Ti5TaN6 (C2/m); r2SCAN; product of resistivity and electron mean free path along the least favourable axis 6.60 ×10⁻¹⁶ Ω m²
MnNi2Ga2 (P-3m1); r2SCAN; product of resistivity and electron mean free path along the least favourable axis 10.7 ×10⁻¹⁶ Ω m²; transport spin polarization 34 %
Zr2FeP2 (C2/m); r2SCAN; product of resistivity and electron mean free path along the least favourable axis 78.5 ×10⁻¹⁶ Ω m²
Zr5AlSn3 (P63/mcm); r2SCAN; product of resistivity and electron mean free path along the least favourable axis 36.6 ×10⁻¹⁶ Ω m²
Ba3Au4Zn2 (C2/m); r2SCAN; product of resistivity and electron mean free path along the least favourable axis 21.0 ×10⁻¹⁶ Ω m²
YSc2Ni9 (R-3m); r2SCAN; product of resistivity and electron mean free path along the least favourable axis 21.2 ×10⁻¹⁶ Ω m²; transport spin polarization 8 %
ZrTiNb4 (P2/m); r2SCAN; product of resistivity and electron mean free path along the least favourable axis 10.2 ×10⁻¹⁶ Ω m²
Rh3PtB (C2/m); r2SCAN; product of resistivity and electron mean free path along the least favourable axis 10.2 ×10⁻¹⁶ Ω m²; transport spin polarization 5 %